Calculated properties

Crystal	Space group	System	Theory	Result
rhombohedral RuNi	R-3m	-	optB86b-vdW	atomic volume 12.3 Å3/atom
Mo (molybdenum)	-	+2% uniaxial deformation along [111]	PBE	resistivity–mean free path product in the basal plane 5.945 10⁻¹⁶ Ω m²; product of resistivity and electron mean free path along the c direction 5.879 10⁻¹⁶ Ω m²
cubic KSF	-	P = 12 GPa	PBEsol	lowest optical phonon frequency at Γ (imaginary shown as negative) 155.4 cm-1; average κL at 300 K 5.400 W/m-K; orientation-averaged phonon thermal conductivity at 300 K for isotopically pure material 5.421 W/m-K
trigonal Zn2SSe	P3m1	(0001)-plane biaxial strain: +0.8%	Stillinger-Weber (force field)	strain energy 1.127 meV/atom; average in-plane stress (σxx + σyy)/2 (tensile > 0) 1.058 GPa